LAK on r2SCAN geometries predicts that a Ga atom (neighbours O at 1.89, 1.92, 1.97, 1.99 and 2.25 Å; nearest metal Ga at 2.76 Å; 1.4 Å from the defect) at an O vacancy with one H 3.3 Å away (charge 0; as H on metal; the missing O was bonded to 3 Ga; the metals nearest to the vacant site are Ga at 1.4 Å, Ga at 1.8 Å, Ga at 2.2 Å, Ga at 3.2 Å and Ga at 3.6 Å) in amorphous In-Ga-O with In:Ga = 1:5 (remark: a learned potential made the glass; this form is never the stable one in HSE06) has a net s spin on the atom (in its PAW sphere) of 0.021 electrons, a net p spin on the atom (in its PAW sphere) of 0.034 electrons and a net d spin on the atom (in its PAW sphere) of 0.017 electrons.
LAK on r2SCAN geometries gives an In atom (neighbours O at 2.13, 2.13, 2.15, 2.15, 2.24 and 2.44 Å; nearest metal Zn at 3.02 Å; 4.35 Å from the defect) at an O vacancy holding one H (charge 0; as H on metal; the missing O was bonded to 1 In, 1 Ga and 1 Zn; nearest metals Ga at 1.9 Å, Zn at 2.0 Å, In at 2.1 Å, In at 3.2 Å and In at 3.2 Å) in amorphous In-Ga-Zn oxide (In:Ga:Zn = 2:3:1) (remark: a learned potential made the glass; it may ionize in a larger cell; this form is never the stable one in HSE06) a net s spin on the atom (in its PAW sphere) of 0.005 electrons, a net p spin on the atom (in its PAW sphere) of 0.000 electrons and a net d spin on the atom (in its PAW sphere) of 0.001 electrons.
HSE06 on r2SCAN geometries predicts that an In atom (neighbours O at 2.14, 2.16, 2.25 and 2.27 Å; nearest metal Ga at 3.06 Å; 2.02 Å from the defect) with the most spin in its sphere at an O vacancy with one H 3.7 Å away (charge 0; as H on metal; the missing O was bonded to 2 In and 1 Ga; the metals nearest to the vacant site are In at 2.0 Å, Zn at 2.2 Å, Zn at 2.6 Å, Zn at 2.7 Å and Ga at 2.9 Å) in amorphous InGaZnO4 (cooled at 270 K/ps) (remark: a learned potential made the glass; it may ionize in a larger cell) has a net s spin on the atom (in its PAW sphere) of 0.218 electrons, a net p spin on the atom (in its PAW sphere) of 0.065 electrons and a net d spin on the atom (in its PAW sphere) of 0.004 electrons.
LAK on r2SCAN geometries predicts that a Zn atom (neighbours O at 1.95, 1.97 and 2.02 Å; nearest metal Zn at 2.59 Å; 1.95 Å from the defect) with the most spin in its sphere at an O vacancy holding one H (charge 0; as H on metal; the missing O was bonded to 1 Ga and 3 Zn; nearest metals Zn at 1.7 Å, Zn at 2.0 Å, Zn at 2.1 Å, Ga at 2.2 Å and Zn at 3.3 Å) in amorphous Ga-Zn oxide (Ga:Zn = 1:2) (remark: a learned potential made the glass; this form is never the stable one in HSE06) has a net s spin on the atom (in its PAW sphere) of 0.072 electrons, a net p spin on the atom (in its PAW sphere) of 0.063 electrons and a net d spin on the atom (in its PAW sphere) of -0.003 electrons.
HSE06 on r2SCAN geometries gives an O atom (neighbours Zn at 1.90 Å (which has 3 O), Zn at 1.93 Å (3 O), Zn at 1.99 Å (4 O), Zn at 2.08 Å (4 O); H at 2.29 Å; 1.85 Å from the defect) at an O vacancy with one H 4.0 Å away (charge 0; as H on metal; the missing O was bonded to 1 Ga and 3 Zn; the metals nearest to the vacant site are Zn at 1.6 Å, Zn at 1.7 Å, Zn at 1.8 Å, Zn at 3.5 Å and Zn at 3.5 Å) in a-InGaZnO (In:Ga:Zn = 1:3:6) (remark: a learned potential made the glass; this form is never the stable one in HSE06) a net s spin on the atom (in its PAW sphere) of 0.006 electrons and a net p spin on the atom (in its PAW sphere) of 0.101 electrons.
HSE06 on r2SCAN geometries predicts that a Ga atom (neighbours O at 1.86, 1.91 and 1.92 Å; nearest metal Ga at 2.92 Å; 2.04 Å from the defect) with the most spin in its sphere at an O vacancy holding one H (charge 0; as H on metal; the missing O was bonded to 2 Ga and 1 Zn; nearest metals Ga at 1.8 Å, Ga at 2.0 Å, Zn at 2.4 Å, Ga at 3.6 Å and Ga at 3.6 Å) in amorphous Ga-Zn oxide (Ga:Zn = 2:1) (remark: a learned potential made the glass; it may ionize in a larger cell; this form is never the stable one in HSE06) has a net s spin on the atom (in its PAW sphere) of 0.211 electrons, a net p spin on the atom (in its PAW sphere) of 0.117 electrons and a net d spin on the atom (in its PAW sphere) of 0.001 electrons.
DFT (r2SCAN) predicts that a Zn atom (neighbours O at 1.94, 1.95 and 1.96 Å; nearest metal Zn at 2.51 Å; 2.25 Å from the defect) with the most spin in its sphere at an O vacancy holding one H (charge 0; as H on metal; the missing O was bonded to 5 Zn; nearest metals Zn at 2.0 Å, Zn at 2.2 Å, Zn at 2.2 Å, Zn at 2.4 Å and Zn at 2.5 Å) in amorphous Ga-Zn-O with Ga:Zn = 1:5 (remark: a learned potential made the glass; it may ionize in a larger cell; this form is never the stable one in HSE06) has a net s spin on the atom (in its PAW sphere) of 0.066 electrons, a net p spin on the atom (in its PAW sphere) of 0.053 electrons and a net d spin on the atom (in its PAW sphere) of 0.008 electrons.
DFT (r2SCAN) predicts that an O atom (neighbours Ga at 1.87 Å (which has 4 O), Ga at 1.92 Å (4 O), In at 2.19 Å (5 O); 2.87 Å from the defect) at an O vacancy (charge +1; the missing O was bonded to 3 Ga; nearest metals Ga at 1.8 Å, Ga at 2.1 Å, Ga at 3.0 Å, Zn at 3.1 Å and Ga at 3.5 Å) in a-InGaZnO (In:Ga:Zn = 1:4:1) (remark: a learned potential made the glass; this form is never the stable one in HSE06) has a net s spin on the atom (in its PAW sphere) of 0.007 electrons and a net p spin on the atom (in its PAW sphere) of 0.032 electrons.
HSE06 on r2SCAN geometries gives an O atom (neighbours Zn at 1.90 Å (which has 3 O), Zn at 2.00 Å (4 O), In at 2.05 Å (4 O); 2.77 Å from the defect) at an O vacancy with one H 2.7 Å away (charge 0; as H on metal; the missing O was bonded to 1 In and 3 Zn; the metals nearest to the vacant site are Zn at 1.9 Å, Zn at 2.0 Å, In at 2.2 Å, Zn at 2.2 Å and Zn at 3.1 Å) in amorphous In-Ga-Zn oxide (In:Ga:Zn = 5:1:6) (remark: a learned potential made the glass; it may ionize in a larger cell; this form is never the stable one in HSE06) a net s spin on the atom (in its PAW sphere) of 0.007 electrons and a net p spin on the atom (in its PAW sphere) of 0.016 electrons.
DFT (r2SCAN) predicts that an H atom (neighbours Ga at 1.58 Å (which has 3 O); nearest O at 2.69 and 2.90 Å) at an O vacancy holding one H (charge 0; as H on metal; the missing O was bonded to 1 In and 2 Ga; nearest metals Ga at 1.7 Å, In at 2.1 Å, Ga at 2.4 Å, In at 3.0 Å and Ga at 3.6 Å) in amorphous In-Ga-O with In:Ga = 1:2 (remark: a learned potential made the glass; it may ionize in a larger cell; this form is never the stable one in HSE06) has a net s spin on the atom (in its PAW sphere) of 0.018 electrons.
LAK on r2SCAN geometries predicts that an O atom (neighbours Zn at 1.97 Å (which has 3 O), Zn at 1.97 Å (4 O), In at 2.21 Å (6 O), Zn at 2.23 Å (5 O); 3.24 Å from the defect) at an O vacancy with one H 2.1 Å away (charge 0; as H on metal; the missing O was bonded to 4 Zn; the metals nearest to the vacant site are Zn at 1.9 Å, Zn at 2.0 Å, Zn at 2.1 Å, Zn at 2.4 Å and Zn at 2.7 Å) in amorphous In-Zn-O with In:Zn = 1:5 (remark: a learned potential made the glass; it may ionize in a larger cell; this form is never the stable one in HSE06) has a net s spin on the atom (in its PAW sphere) of 0.004 electrons and a net p spin on the atom (in its PAW sphere) of 0.033 electrons.
DFT (r2SCAN) gives a Zn atom (neighbours O at 1.90, 1.91 and 1.94 Å; nearest metal In at 2.97 Å; 1.89 Å from the defect) at an O vacancy with one H 2.0 Å away (charge 0; as H on metal; the missing O was bonded to 2 In and 2 Zn; the metals nearest to the vacant site are Zn at 1.9 Å, In at 2.0 Å, In at 2.2 Å, Zn at 3.0 Å and Zn at 3.3 Å) in amorphous In-Zn oxide (In:Zn = 1:2) (remark: a learned potential made the glass; it may ionize in a larger cell; this form is never the stable one in HSE06) a net s spin on the atom (in its PAW sphere) of 0.014 electrons, a net p spin on the atom (in its PAW sphere) of 0.023 electrons and a net d spin on the atom (in its PAW sphere) of 0.012 electrons.
HSE06 on r2SCAN geometries gives an H atom (neighbours Ga at 1.70 Å (which has 4 O), In at 2.04 Å (2 O); nearest O at 2.54 and 2.68 Å) at an O vacancy holding one H (charge 0; as H on metal; the missing O was bonded to 1 In, 1 Ga and 1 Zn; nearest metals Ga at 1.7 Å, Zn at 1.9 Å, In at 2.5 Å, In at 3.7 Å and In at 3.9 Å) in a-InGaZnO (In:Ga:Zn = 2:1:1) (remark: a learned potential made the glass; it may ionize in a larger cell; this form is never the stable one in HSE06) a net s spin on the atom (in its PAW sphere) of 0.019 electrons.
HSE06 on r2SCAN geometries gives a Ga atom (neighbours O at 1.86, 1.88 and 2.01 Å; nearest metal Zn at 2.61 Å; 2.84 Å from the defect) with the most spin in its sphere at an O vacancy holding one H (charge 0; as H on metal; the missing O was bonded to 1 In and 2 Ga; nearest metals Ga at 1.7 Å, In at 2.2 Å, Ga at 2.8 Å, Ga at 2.8 Å and Ga at 3.3 Å) in a-InGaZnO (In:Ga:Zn = 1:3:2) (remark: a learned potential made the glass; this form is never the stable one in HSE06) a net s spin on the atom (in its PAW sphere) of 0.184 electrons, a net p spin on the atom (in its PAW sphere) of 0.124 electrons and a net d spin on the atom (in its PAW sphere) of 0.005 electrons.
LAK on r2SCAN geometries gives a Ga atom (neighbours O at 1.85, 1.94, 1.98 and 2.09 Å; H at 1.69 Å; nearest metal Zn at 2.82 Å; 1.69 Å from the defect) at an O vacancy holding one H (charge 0; as H on metal; the missing O was bonded to 2 In and 1 Zn; nearest metals Zn at 1.9 Å, In at 1.9 Å, In at 2.9 Å, In at 2.9 Å and Ga at 3.2 Å) in amorphous In-Ga-Zn oxide (In:Ga:Zn = 4:2:3) (remark: a learned potential made the glass; this form is never the stable one in HSE06) a net s spin on the atom (in its PAW sphere) of 0.013 electrons, a net p spin on the atom (in its PAW sphere) of 0.020 electrons and a net d spin on the atom (in its PAW sphere) of 0.006 electrons.
LAK on r2SCAN geometries gives an In atom (neighbours O at 2.10, 2.11, 2.13, 2.14 and 2.26 Å; nearest metal In at 3.15 Å; 4.48 Å from the defect) at an O vacancy (charge +1; the missing O was bonded to 2 In and 1 Ga; nearest metals In at 1.8 Å, In at 2.2 Å, Ga at 2.8 Å, In at 3.2 Å and In at 3.5 Å) in a-InGaZnO (In:Ga:Zn = 10:1:1) (remark: a learned potential made the glass; it may ionize in a larger cell; this form is never the stable one in HSE06) a net s spin on the atom (in its PAW sphere) of 0.002 electrons, a net p spin on the atom (in its PAW sphere) of 0.002 electrons and a net d spin on the atom (in its PAW sphere) of 0.001 electrons.
LAK on r2SCAN geometries gives a Zn atom (neighbours O at 1.92, 2.02 and 2.19 Å; nearest metal Zn at 2.78 Å; 2.73 Å from the defect) with the most spin in its sphere at an O vacancy holding one H (charge 0; as H on metal; the missing O was bonded to 1 Ga and 3 Zn; nearest metals Zn at 1.7 Å, Zn at 2.0 Å, Ga at 2.2 Å, Zn at 2.7 Å and Zn at 3.0 Å) in amorphous Ga-Zn-O with Ga:Zn = 1:1 (remark: a learned potential made the glass; it may ionize in a larger cell; this form is never the stable one in HSE06) a net s spin on the atom (in its PAW sphere) of 0.087 electrons, a net p spin on the atom (in its PAW sphere) of 0.055 electrons and a net d spin on the atom (in its PAW sphere) of 0.003 electrons.